{"compound": "h-boron nitride", "system": "H–C defect pair (H_i–C_N), at the measured lattice, charge -1, spin 1/2, about C3v symmetry, nucleus: H with 1 C at 1.29 Å, part of the defect and with the most spin", "method": "PBEsol on HSE06 geometries", "remark": "this charge is never the stable one", "¹H Fermi contact coupling [MHz]": 209, "¹H dipolar hyperfine coupling T (A∥ = a_iso + 2T) [MHz]": 17.3, "Voronoi spin population of the atom [electrons]": 0.165}
{"compound": "corundum (aluminum(III) oxide)", "system": "H–Ca defect pair (H_i–Ca_Al), charge -1, spin 1/2, about C1 symmetry, nucleus: H with 2 Al at 1.91 to 1.99 Å and 6 O at 1.98 to 2.15 Å, part of the defect and with the most spin", "method": "PBEsol on HSE06 geometries", "remark": "this charge is never the stable one", "¹H Fermi contact coupling [MHz]": 1262, "¹H dipolar hyperfine coupling T (A∥ = a_iso + 2T) [MHz]": 7.28, "Voronoi spin population of the atom [electrons]": 0.610}
{"compound": "2H-aluminium nitride", "system": "H–Hf defect pair (H_i–Hf_Al), charge +1, spin 1/2, about Cs symmetry, nucleus: H with 2 Al at 2.00 to 2.01 Å, 4 N at 2.04 to 2.29 Å and 1 Hf at 2.08 Å, part of the defect and with the most spin", "method": "DD-PBE0 on HSE06 geometries", "remark": "this charge is never the stable one", "¹H Fermi contact coupling [MHz]": 1030, "¹H dipolar hyperfine coupling T (A∥ = a_iso + 2T) [MHz]": 3.97, "Voronoi spin population of the atom [electrons]": 0.502}